{"formula": "surface-hydroxylated m-HfO2(-111) (2.3 OH_t and 2.3 OH_br per nm²)", "case": "Hf atom (in C3H9HfO3; bonded to 3 O, and to 2 O of the surface) of the adsorbed product of the step O-H* + Hf(OMe)4 → O-Hf(OMe)3* + MeOH, coverage 0.76 per nm²", "xc": "HSE06 ΔSCF on r2SCAN+rVV10 geometries", "remark": "its lab check passed, but had no case like this; its calibration, in a metal, may not carry over; the product may have lower forms; less sure for a transition metal in a compound", "core-level Hf 4f7/2 binding energy (from the vacuum level of the adsorbate-free surface, calibrated to one measured line) [eV]": 21.32}